When Hf₂TiVO₈ (space group P2, No. 3) is calculated with WC, the magnetic moment is 0.08 μB per atom.

When YCuCr₃O₈ (space group P3m1, No. 156) is calculated with PBE+U, the magnetic moment is 0.46 μB per atom.